Simulation summary

r²SCAN+rVV10 shifted to the HSE06 gap run on AgTcH2F8 (space group P-1) finished: refractive index at 589 nm (at 22° from c) = 1.75, refractive index at 589 nm (at 37° from a) = 2.28, refractive index at 589 nm (at 17° from b) = 2.62
r²SCAN+rVV10 shifted to the HSE06 gap run on C3H8AgN5O2 (space group P21) finished: refractive index at 589 nm (along a) = 1.66, refractive index at 589 nm (along b) = 1.87, refractive index at 589 nm (perpendicular to the ab plane) = 1.98
r²SCAN shifted to the HSE06 gap run on NaLiGe2F6 (space group C2/c, No. 15) finished: refractive index at 589 nm (along b) = 1.53, refractive index at 589 nm (at 10° from c) = 1.55, refractive index at 589 nm (nearly perpendicular to the bc plane) = 1.63
r²SCAN+rVV10 shifted to the HSE06 gap run on Na2Tl3AgCl6 (space group C2/m, No. 12) finished: refractive index at 589 nm (along b) = 2.01, refractive index at 589 nm (along a) = 2.02, refractive index at 589 nm (perpendicular to the ab plane) = 2.08
r²SCAN shifted to the HSE06 gap run on Rb2IrH7 (space group C2/c, No. 15) finished: refractive index at 589 nm (at 22° from c) = 1.73, refractive index at 589 nm (along b) = 1.74, refractive index at 589 nm (at 59° from a) = 1.76
r²SCAN+rVV10 shifted to the HSE06 gap run on C12H9I2N3Pb (space group Cc, No. 9) finished: refractive index at 589 nm (at 3° from a) = 2.04, refractive index at 589 nm (along b) = 2.25, refractive index at 589 nm (nearly perpendicular to the ab plane) = 2.56
r²SCAN shifted to the HSE06 gap + SOC run on AgBiF4 (space group I4_1md, No. 109) finished: refractive index at 589 nm (across c) = 1.72, refractive index at 589 nm (along c) = 1.74
r²SCAN shifted to the HSE06 gap run on titanium oxyfluoride (space group P4/mmm, No. 123) finished: refractive index at 589 nm (across c) = 1.64, refractive index at 589 nm (along c) = 2.52
r²SCAN shifted to the HSE06 gap run on YCu3S3 (space group P-31m, No. 162) finished: refractive index at 589 nm (across c) = 3.07, refractive index at 589 nm (along c) = 3.29
r²SCAN shifted to the HSE06 gap + SOC run on Lu2PoO2 (space group I4/mmm) finished: refractive index at 589 nm (across c) = 3.31, refractive index at 589 nm (along c) = 2.67
r²SCAN+rVV10 shifted to the HSE06 gap run on Rb2NaBP2 (space group C2/m) finished: refractive index at 589 nm (along b) = 2.05, refractive index at 589 nm (nearly perpendicular to the ab plane) = 2.52, refractive index at 589 nm (at 4° from a) = 2.65
r²SCAN shifted to the HSE06 gap run on SrAcNpN4 (space group I4mm, No. 107) finished: refractive index at 589 nm (across c) = 3.70, refractive index at 589 nm (along c) = 3.35